Computed values

Formula; Symmetry; Case; Method; Remark; Result
PtScGe; Pnma, no. 62; -; DFT-HSE06; -; density of states within about 0.4 eV of the Fermi level 0.304 states/eV per atom
hcp elemental ruthenium; P6_3/mmc, no. 194; -; vdW-DF-C09; -; density of states within about 0.4 eV of the Fermi level 0.819 states/eV per atom
Cu4RhSc; F-43m, no. 216; Lu substitutional on Sc (Lu_Sc), on 1 of 4 sublattice sites; DFT-r2SCAN; -; density of states within about 0.4 eV of the Fermi level 0.584 states/eV per atom
Sn6GeSi5; Pm; -; SCAN; -; density of states within about 0.4 eV of the Fermi level 0.060 states/eV per atom
MoW2Ta3; Pm, no. 6; neutral missing Ta atom (V_Ta) (next to 5 Ta and 3 W), 36-site supercell; DFT-r2SCAN; -; density of states within about 0.4 eV of the Fermi level 0.733 states/eV per atom
Ag2ZrHf; P4mm, no. 99; Nb substitutional on Zr (Nb_Zr), doped with 10% niobium; OFR2; -; density of states within about 0.4 eV of the Fermi level 0.531 states/eV per atom
SrAu2Ga2; P4/nmm; neutral C interstitial, 30-atom cell; optB88-vdW; -; density of states within about 0.4 eV of the Fermi level 0.398 states/eV per atom
W3TaS7Se; Pm, no. 6; neutral Se on the S site (Se_S) (site 2 of 7), 24-site supercell; GFN1-xTB (tight binding); -; density of states within about 0.4 eV of the Fermi level 0.409 states/eV per atom
Al2La6NO; Fm-3m, no. 225; Ga substitutional on Al (Ga_Al), on 1 of 8 sublattice sites; BEEF-vdW; -; density of states within about 0.4 eV of the Fermi level 0.644 states/eV per atom
Co5Fe2Ge; Pbam, no. 55; Si substitutional on Ge (Si_Ge), on 1 of 4 sublattice sites; DFT-HSE06; doubtful: the cell isn't fully relaxed; "density of states within about 0.4 eV of the Fermi level 0.291 states/eV per atom; spin polarisation near the Fermi level -26.12 %; net spin moment of the cell 61.49 μB; largest spin moment on one atom 3.317 μB"
Mg4IrPtSn2; P-6m2; -; r2SCAN+rVV10; -; density of states within about 0.4 eV of the Fermi level 0.192 states/eV per atom
AlSc3O; Pmmm, no. 47; -; BEEF-vdW; -; density of states within about 0.4 eV of the Fermi level 0.629 states/eV per atom
GaAl7Pd8; I4/mmm, no. 139; dopants close together; DFT-HSE06; -; density of states within about 0.4 eV of the Fermi level 0.282 states/eV per atom
Pt4HfSe10; P-3m1, no. 164; neutral missing Pt atom (V_Pt) (site 1 of 2), 45-site supercell; r2SCAN+D3(BJ)-ATM; -; density of states within about 0.4 eV of the Fermi level 0.187 states/eV per atom
SnRh3Sr2; R-3m, no. 166; -; WC; -; density of states within about 0.4 eV of the Fermi level 0.675 states/eV per atom
Ni5SnGe; P4/mmm; Si substituting for Ge, 1 in 4; DFT-HSE06; -; density of states within about 0.4 eV of the Fermi level 0.198 states/eV per atom